CoSeO3·H2O in P2_1/c, No. 14 was studied in the RPA on the spins' coupling (on r²SCAN+U's orbitals), where its E$_{AFM}$ − E$_{FM}$ (RPA) equals -7 meV per magnetic atom and its superexchange interaction via one bridging anion in the random-phase approximation equals -1.7 meV. Within the RPA on the spins' coupling (on r²SCAN+U's orbitals), Ag1 F6 Mn1 in P$\bar{1}$ is found to have an E$_{AFM}$ − E$_{FM}$ (RPA) of -7 meV per magnetic atom.